DFT-PBEsol run on Ba2SnPb3O6 (space group P1, triclinic) finished: bulk elastic modulus = 37 GPa
DFT-r2SCAN run on Cu2AuAg6Sn3 (space group C2/m, monoclinic) finished: cell volume per atom = 17.9 Å³/atom